DFT results

* alpha-Al2O3 (R-3c, rhombohedral), Pd dopant on an Al site, net charge -1, spin quantum number 1, approx. C3 local symmetry: DD-PBE0 on HSE06 geometries net spin on all the Al atoms 0.00 electrons, net spin on all the O atoms 0.58 electrons, net spin on all the Pd atoms 1.43 electrons
* AlN, Mg-Mg pair (Mg_Al–Mg_Al), charge q = 0, electron spin 1, symmetry ≈ Cs: PBEsol on HSE06 geometries net spin on all the Al atoms 0.03 electrons, net spin on all the Mg atoms 0.05 electrons, net spin on all the N atoms 1.92 electrons